First-principles data

pseudocubic Si3P4 (P-43m), P(i), in the growth regime where the defect forms most readily by r2SCAN with HSE06 band edges (remark: further charges may be stable) → formation energy with Fermi level at valence band top (charge -1) 4.05 eV
Ag2CdSiTe4 (I-42m), Ag on Cd's site, in the growth that favours it most by r2SCAN+rVV10 with HSE06 band edges → formation energy with Fermi level at valence band top (charge 0) 0.47 eV, formation energy with Fermi level at valence band top (charge -1) 0.51 eV
YAgTe2 (P-421m), Y(Ag), in the growth regime where the defect forms most readily by r2SCAN+rVV10 with HSE06 band edges → formation energy with Fermi level at valence band top (charge +2) 0.37 eV, formation energy with Fermi level at valence band top (charge +1) 1.37 eV, formation energy with Fermi level at valence band top (charge 0) 2.64 eV, formation energy with Fermi level at valence band top (charge -1) 4.37 eV
AgGaP2Se6 (P-31c), I(Se), in the growth regime where the defect forms most readily by r2SCAN+rVV10 with HSE06 band edges → formation energy with Fermi level at valence band top (charge +1) 0.99 eV, formation energy with Fermi level at valence band top (charge -1) 3.35 eV
Cu2MgSnTe4 (I-42m), interstitial H, in the growth that favours it most by r2SCAN+rVV10 with HSE06 band edges → formation energy with Fermi level at valence band top (charge +1) 1.28 eV, formation energy with Fermi level at valence band top (charge -1) 2.40 eV
chalcopyrite Ga2SbAs, V(Sb), in the growth regime where the defect forms most readily by r2SCAN+rVV10 with HSE06 band edges → formation energy with Fermi level at valence band top (charge -3) 4.16 eV
Pd(NO3)2 (P21/c), Li(i), in equilibrium with the host's decomposition products by r2SCAN+rVV10 with HSE06 band edges (remark: further charges may be stable) → formation energy with Fermi level at valence band top (charge +1) 0.83 eV, formation energy with Fermi level at valence band top (charge 0) 2.53 eV
orthorhombic perovskite LaTmO3, H(i), in the growth regime where the defect forms most readily by r2SCAN with HSE06 band edges (remark: further charges may be stable) → formation energy with Fermi level at valence band top (charge +1) -1.83 eV, formation energy with Fermi level at valence band top (charge -1) 5.62 eV
Cu2HgSnTe2Se2 (C2), N(Se), in the growth regime where the defect forms most readily by r2SCAN+rVV10 with HSE06 band edges → formation energy with Fermi level at valence band top (charge 0) 3.09 eV, formation energy with Fermi level at valence band top (charge -1) 3.13 eV
TiGe2O6 (C2/c), Ti(i), in the growth regime where the defect forms most readily by r2SCAN with HSE06 band edges (remark: further charges may be stable) → formation energy with Fermi level at valence band top (charge +4) -10.07 eV, formation energy with Fermi level at valence band top (charge +3) -7.97 eV, formation energy with Fermi level at valence band top (charge +2) -4.25 eV
CdSiAsP (Cc), Al(Si), in the growth regime where the defect forms most readily by r2SCAN with HSE06 band edges → formation energy with Fermi level at valence band top (charge 0) 1.04 eV, formation energy with Fermi level at valence band top (charge -1) 1.06 eV
Ti(SeO3)2 (P21/c), Cl(O), Wyckoff 4e, fractional coordinates (0.1, 0.05, 0.75), defect formation energy minimized over allowed chemical potentials by r2SCAN with HSE06 band edges (remark: further charges may be stable) → formation energy with Fermi level at valence band top (charge +1) -1.03 eV
Cu2CdGeTeS3 (Cm), F(S), Wyckoff 2a (0.88, 0, 0.73), at the chemical potential limit that most favors the defect by r2SCAN with HSE06 band edges → formation energy with Fermi level at valence band top (charge +1) 0.52 eV, formation energy with Fermi level at valence band top (charge -1) 1.79 eV
YCo3O6 (C2/m), Co on Y's site, in equilibrium with the phases into which the crystal would decompose by r2SCAN with HSE06 band edges (remark: further charges may be stable) → formation energy with Fermi level at valence band top (charge +1) 2.56 eV, formation energy with Fermi level at valence band top (charge -1) 3.48 eV, formation energy with Fermi level at valence band top (charge -2) 7.20 eV
pyrope garnet Mg3Al2Si3O12, V(Si), in the growth regime where the defect forms most readily by r2SCAN with HSE06 band edges (remark: further charges may be stable) → formation energy with Fermi level at valence band top (charge -4) 20.12 eV
BaPtCl6 (C2/c), O(Cl), at (0.2, 0.49, 0.5), Wyckoff 8f, μi from equilibrium with the crystal's decomposition phases by r2SCAN+rVV10 with HSE06 band edges → formation energy with Fermi level at valence band top (charge +1) 1.59 eV, formation energy with Fermi level at valence band top (charge 0) 1.63 eV, formation energy with Fermi level at valence band top (charge -1) 3.77 eV
low-temperature La2WO6, Cl(O), Wyckoff 4a (0.03, 0.94, 0.07), at the chemical potential limit that most favors the defect by r2SCAN with HSE06 band edges (remark: further charges may be stable) → formation energy with Fermi level at valence band top (charge +1) -1.66 eV
SrMgF4 (Cmc21), S on F's site, site 4a at 0 0.08 0.57, in the growth that favours it most by r2SCAN with HSE06 band edges (remark: further charges may be stable) → formation energy with Fermi level at valence band top (charge +3) -6.21 eV, formation energy with Fermi level at valence band top (charge +2) -3.65 eV, formation energy with Fermi level at valence band top (charge +1) -1.11 eV, formation energy with Fermi level at valence band top (charge 0) 2.51 eV, formation energy with Fermi level at valence band top (charge -1) 7.00 eV
Sr3P14 (P21/c), interstitial H, in the growth that favours it most by r2SCAN with HSE06 band edges → formation energy with Fermi level at valence band top (charge +1) -0.05 eV, formation energy with Fermi level at valence band top (charge -1) 3.34 eV
BaYCuTe2Se (Cmcm), N on Se's site, in the growth that favours it most by r2SCAN+rVV10 with HSE06 band edges → formation energy with Fermi level at valence band top (charge 0) 3.10 eV, formation energy with Fermi level at valence band top (charge -1) 3.13 eV
CuHg2AlTe4 (Pmn21), Al vacancy, in the growth that favours it most by r2SCAN+rVV10 with HSE06 band edges (remark: further charges may be stable) → formation energy with Fermi level at valence band top (charge +1) 1.58 eV, formation energy with Fermi level at valence band top (charge -1) 1.86 eV, formation energy with Fermi level at valence band top (charge -2) 2.09 eV, formation energy with Fermi level at valence band top (charge -3) 2.55 eV
Cd3(AsO4)2 (P21/c), Li(Cd), Wyckoff 4e, fractional coordinates (0.36, 0.69, 0.63), defect formation energy minimized over allowed chemical potentials by r2SCAN with HSE06 band edges → formation energy with Fermi level at valence band top (charge +1) 2.01 eV, formation energy with Fermi level at valence band top (charge 0) 2.04 eV, formation energy with Fermi level at valence band top (charge -1) 3.20 eV
3R-WSe2, Re(W), in the growth regime where the defect forms most readily by r2SCAN+rVV10 with HSE06 band edges → formation energy with Fermi level at valence band top (charge +1) -0.03 eV, formation energy with Fermi level at valence band top (charge 0) 1.03 eV
LiAgBi2S4 (P2/m), V(Bi), Wyckoff 1e, fractional coordinates (0.5, 0.5, 0), defect formation energy minimized over allowed chemical potentials by r2SCAN with HSE06 band edges → formation energy with Fermi level at valence band top (charge +1) 1.60 eV, formation energy with Fermi level at valence band top (charge 0) 1.33 eV, formation energy with Fermi level at valence band top (charge -1) 1.33 eV, formation energy with Fermi level at valence band top (charge -2) 1.33 eV, formation energy with Fermi level at valence band top (charge -3) 1.34 eV
LiCuCO3 (P21/c), V(Cu), in the growth regime where the defect forms most readily by r2SCAN with HSE06 band edges (remark: further charges may be stable) → formation energy with Fermi level at valence band top (charge 0) 0.12 eV, formation energy with Fermi level at valence band top (charge -1) 1.13 eV
Li2ZnSnSe4 (Pc), N on Se's site, site 2a at 0.12 0.18 0.5, in the growth that favours it most by r2SCAN with HSE06 band edges (remark: further charges may be stable) → formation energy with Fermi level at valence band top (charge +1) 3.90 eV, formation energy with Fermi level at valence band top (charge 0) 3.37 eV, formation energy with Fermi level at valence band top (charge -1) 4.25 eV
MgZnS2 (Pmc21), F(S), Wyckoff site 2b, x = 0.5, y = 0.34, z = 0.87, growth conditions minimizing the defect formation energy by r2SCAN with HSE06 band edges (remark: further charges may be stable) → formation energy with Fermi level at valence band top (charge +1) -1.03 eV, formation energy with Fermi level at valence band top (charge -1) 4.94 eV
Hg2P2Se6 (C2/c), O on Se's site, site 8f at 0.21 0.11 0.16, in the growth that favours it most by r2SCAN+rVV10 with HSE06 band edges → formation energy with Fermi level at valence band top (charge +2) 0.71 eV, formation energy with Fermi level at valence band top (charge 0) 0.70 eV, formation energy with Fermi level at valence band top (charge -1) 2.67 eV, formation energy with Fermi level at valence band top (charge -2) 4.17 eV
MgGeN2 (Cm), N on Ge's site, site 2a at 0.5 0 0.51, in equilibrium with the phases into which the crystal would decompose by r2SCAN with HSE06 band edges → formation energy with Fermi level at valence band top (charge +1) 5.65 eV, formation energy with Fermi level at valence band top (charge 0) 6.23 eV, formation energy with Fermi level at valence band top (charge -1) 7.99 eV, formation energy with Fermi level at valence band top (charge -2) 10.97 eV
BaCu2SnS4 (P3121), K(Ba), in the growth regime where the defect forms most readily by r2SCAN with HSE06 band edges → formation energy with Fermi level at valence band top (charge 0) 0.88 eV, formation energy with Fermi level at valence band top (charge -1) 0.95 eV
TmAgSe2 (P212121), Sr(Ag), in the growth regime where the defect forms most readily by r2SCAN with HSE06 band edges → formation energy with Fermi level at valence band top (charge +1) 0.61 eV, formation energy with Fermi level at valence band top (charge 0) 2.62 eV
CsTmZnTe3 (Cmcm), Li(Zn), in the growth regime where the defect forms most readily by r2SCAN+rVV10 with HSE06 band edges → formation energy with Fermi level at valence band top (charge +1) 1.19 eV, formation energy with Fermi level at valence band top (charge 0) 0.54 eV, formation energy with Fermi level at valence band top (charge -1) 0.58 eV